r2SCAN+rVV10 gives a shorted FeCAP made of (001)-oriented Pca21 ZrO2 and Al(110) electrodes (8 cation planes thick, fcc Al strained to fit the film, abrupt single-domain model, polarization counted from cubic fluorite, polarized from bottom to top, with one O moved from the film's outermost layer into the electrode at the top interface, one per 80 Å², neutral cell, planes counted from the interface that the polarization points away from) (remark: not checked against measurements; the electrode is strained by up to 6.5%; an electrode reconstructed) a defect-induced band shift in cation layer 1 with respect to the Fermi level of -0.02 eV, a defect-induced band shift in cation layer 2 with respect to the Fermi level of -0.05 eV, a defect-induced band shift in cation layer 3 with respect to the Fermi level of -0.06 eV, a defect-induced band shift in cation layer 4 with respect to the Fermi level of -0.07 eV, a defect-induced band shift in cation layer 5 with respect to the Fermi level of -0.08 eV and a defect-induced band shift in cation layer 6 with respect to the Fermi level of -0.09 eV.
r2SCAN+rVV10 predicts that a slab of Pca2_1 Hf0.5Zr0.5O2(111) in contact on both sides with the (111) surface of short-circuited iridium electrodes (6 cation planes thick, ordered alloy, fcc Ir strained to fit the film, abrupt single-domain model, polarization counted from cubic fluorite, polarized from bottom to top, with one O vacancy just under cation plane 2 from the bottom (by its place in the cubic fluorite), on a site that is fourfold in the bulk, one per 45 Å², neutral cell, planes counted from the interface that the polarization points away from) (remark: not checked against measurements) has a defect-induced band shift in cation layer 1 with respect to the Fermi level of -0.18 eV, a defect-induced band shift in cation layer 2 with respect to the Fermi level of -0.04 eV, a defect-induced band shift in cation layer 3 with respect to the Fermi level of -0.02 eV, a defect-induced band shift in cation layer 4 with respect to the Fermi level of 0.15 eV, a defect-induced band shift in cation layer 5 with respect to the Fermi level of 0.11 eV and a defect-induced band shift in cation layer 6 with respect to the Fermi level of 0.06 eV.